PBEsol on r²SCAN geometries gives the model's 12 N atoms bonded to five Ti in the electrode in a stack of monoclinic HfO2(010) between TiN(001) electrodes (remark: atoms' shifts narrowly missed their lab check; one small model of the interface; the stack has a lower, rebuilt form) an average initial-state N 1s chemical shift from the mean binding energy in the electrode interior of -0.31 eV, a minimum N 1s initial-state CLS with respect to the average line position in the electrode interior of -0.42 eV and a maximum N 1s initial-state CLS with respect to the average line position in the electrode interior of -0.17 eV. transition-state theory on rev-vdW-DF2//r²SCAN+rVV10 predicts that the reaction N-H* + Hf(MeCp)2Me2 → N-Hf(MeCp)Me2* + MeCpH (Hf(MeCp)2Me2 = dimethylbis(methylcyclopentadienyl)hafnium) on amorphous Si3N4 film surface with NH2 and NH site densities of 4.3 and 4.3 nm⁻², respectively (2.33 nm² supercell, gas pressure 10 Pa) (remark: this method missed its lab check on sticking probabilities; its edge-sharing tetrahedra may be unusually reactive; one patch of a glass that a learned potential made; the slab has a lower form; with estimated vibrations) has a log10 of the net rate per site in s⁻¹ at 150 °C, for this reaction in the absence of competing ones of -16.6, a log10 of the net rate per site in s⁻¹ at 250 °C, for this reaction in the absence of competing ones of -14.1, a log10 of the net rate per site in s⁻¹ at 350 °C, for this reaction in the absence of competing ones of -12.3 and a log10 of the net rate per site in s⁻¹ at 450 °C, for this reaction in the absence of competing ones of -11.0. RPBE-D3//r²SCAN+rVV10 gives HBr adsorbed at the bare (10-10) facet of AlN (molecular adsorption, coverage 1.08 nm⁻²) (remark: not checked against measurements; at best metastable, as a reacted form is lower in r2SCAN+rVV10) a ΔE_ads (negative means binding) of -0.69 eV. PBE0-D4//rev-vdW-DF2 gives solid Ga2(tmeda)(Me)6 (molecular solid, space group: P21/c, formula units per primitive cell: 2) (remark: the same calculation in rev-vdW-DF2 missed its lab check on differences between like compounds; melting and decomposition are ignored; this method overstates metal-organics' vapor pressures, on average over tenfold; a very soft mode may overstate the entropy and pressure) a log10 vapour pressure (Pa) at 25 °C of -0.5, a log10 vapour pressure (Pa) at 50 °C of 0.9, a log10 vapour pressure (Pa) at 100 °C of 3.2, a log10 vapour pressure (Pa) at 150 °C of 5.0 and a solid–vapour equilibrium temperature at 1 Torr of 347 K. RPBE predicts that a cluster of 6 Cu atoms on Mo(110) precovered with 0.5 ML of O at threefold sites in a (2×1) pattern (prior to any reaction with the substrate) (remark: the same calculation in r2SCAN+rVV10 missed its lab check; a larger cell may hold a lower, longer shape) has an energy of the heaped or upright form less the flat-lying form of -0.19 eV. HSE06 on r²SCAN+rVV10 geometries predicts that layered hexagonal (held flat) Ga0.75Sc0.25N with compensating vacancies on 4.17% of the cation sites and compensating vacancies on 4.17% of the N sites (fully relaxed, single Ga34Sc12N46 SQS) (remark: not checked against measurements) has an E − Ewz of 287.2 meV per formula unit. DFT-PBEsol gives ZrO2 (polar orthorhombic Pca2₁) doped with Gd on 6.25% of the cation sublattice and charge-balanced by vacancies on 1.56% of O sites ((001) layer strained biaxially by +2%, random alloy modelled by a single Zr30Gd2O63 SQS, no domain walls, long axis as 1 and polarization direction as 3, fluorite taken as the nonpolar reference) (remark: not checked against measurements) a piezoelectric modulus e33 of -1.82 C/m2, a piezoelectric modulus e31 of -2.21 C/m2, a piezoelectric modulus e32 of -1.80 C/m2, a piezoelectric modulus e15 of -0.36 C/m2 and a piezoelectric modulus e24 of 0.69 C/m2. r²SCAN+rVV10//rev-vdW-DF2 predicts that Cu(111) with adsorbed AlCl2 (remark: the same calculation in rev-vdW-DF2 missed its lab check) has a formation energy (reference species: Al(s), HCl(g), H2(g)) of -3.33 eV.